Calculated properties

At the rev-vdW-DF2 level, the neutral point defect Teᵢ in GST124 (GeSb₂Te₄) (R3m, #160) (28 atoms per supercell) shows a maximum host-atom displacement Δr_max of 1.095 Å. At the PBE+D3(BJ) level, the neutral point defect Hᵢ in titanium disulfide (TiS₂) (P3̄m1, #164) (27 atoms per supercell) shows a maximum host-atom displacement Δr_max of 0.116 Å. According to DFT-PBE, the neutral point defect Oᵢ in MgZnO₂ (R3m, #160) (28 atoms per supercell) has a maximum host-atom displacement Δr_max of 0.739 Å. At the DFT-PBE level, the neutral point defect Yᵢ in LaYTa₂O₈ (P2, #3) (24 atoms per supercell) shows a maximum host-atom displacement Δr_max of 0.486 Å. At the DFT-PBEsol level, a neutral H interstitial in HgSiN2 (R3m) (28-atom cell) (remark: doubtful: a reported test of magnetic order or of stability may not show what is said of it) shows a maximum host-atom displacement Δr_max of 1.544 Å. According to DFT-PBEsol, the neutral point defect Oᵢ in willemite-II silicon nitride (I4̄3d, #220) (28 atoms per supercell) has a maximum host-atom displacement Δr_max of 0.511 Å. At the DFT-PBEsol level, the neutral point defect Oᵢ in HfGeSi₄N₈ (I4̄, #82) (28 atoms per supercell) shows a maximum host-atom displacement Δr_max of 0.499 Å. At the r2SCAN+D3(BJ) level, the neutral point defect Hᵢ in trigonal selenium (27 atoms per supercell) shows a maximum host-atom displacement Δr_max of 0.306 Å. At the DFT-PBEsol level, the neutral point defect Hᵢ in Ga₂PAs (Cm, #8) (-0.75% biaxial strain in the (112̄0) plane (cubic {110}), 36-atom supercell) shows a maximum host-atom displacement Δr_max of 0.472 Å. According to DFT-PBEsol, the neutral point defect Yᵢ in Y₂Sc₃N₅ (R3̄m, #166) (30 atoms per supercell) has a maximum host-atom displacement Δr_max of 0.506 Å. According to DFT-r2SCAN, a neutral H interstitial in ZrTa2C3 (P-3m1) (36-atom cell) has a maximum host-atom displacement Δr_max of 0.108 Å. According to DFT-PBE, the neutral point defect Hᵢ in rock-salt zirconium nitride (Fm3̄m, #225) (32 atoms per supercell) has a maximum host-atom displacement Δr_max of 0.135 Å. According to DFT-PBEsol, the neutral point defect Fᵢ in zinc-blende SiGe (F4̄3m, #216) (32 atoms per supercell) has a maximum host-atom displacement Δr_max of 0.828 Å. According to DFT (LDA), the neutral point defect Oᵢ in molybdenum mononitride (MoN) (P31c, #159) (48 atoms per supercell) has a maximum host-atom displacement Δr_max of 0.350 Å. At the DFT-PBE level, the neutral point defect Oᵢ in PbSb2O6-type strontium metaantimonate (27 atoms per supercell) shows a maximum host-atom displacement Δr_max of 0.868 Å. At the DFT-PBE level, the neutral point defect Oᵢ in tetragonal rutile tin dioxide (24 atoms per supercell) shows a maximum host-atom displacement Δr_max of 0.730 Å. At the DFT-PBEsol level, the neutral point defect Taᵢ in TaSnS₂ (P6₃/mmc, #194) (32 atoms per supercell) shows a maximum host-atom displacement Δr_max of 1.737 Å. At the DFT-PBEsol level, a neutral O interstitial in ZrTa4C5 (I4/m) (30-atom cell) shows a maximum host-atom displacement Δr_max of 0.540 Å. According to DFT-PBEsol, a neutral Cu interstitial in In2Si2O7 (C2/m) (33-atom cell) has a maximum host-atom displacement Δr_max of 0.714 Å. At the DFT-r2SCAN level, the neutral point defect Alᵢ in NiAs-type aluminum arsenide (72 atoms per supercell) shows a maximum host-atom displacement Δr_max of 0.358 Å. At the DFT-PBE level, the neutral point defect Oᵢ in simple cubic germanium (32 atoms per supercell) shows a maximum host-atom displacement Δr_max of 0.099 Å. According to DFT-PBEsol, a neutral F interstitial in CdZnO2 (P3m1) (36-atom cell) has a maximum host-atom displacement Δr_max of 0.178 Å. According to DFT (LDA), a neutral Al interstitial in Al2AsP (P3m1) (48-atom cell) has a maximum host-atom displacement Δr_max of 0.263 Å. According to rev-vdW-DF2, a neutral S interstitial in MoSSe (P-6m2) (24-atom cell) has a maximum host-atom displacement Δr_max of 1.534 Å.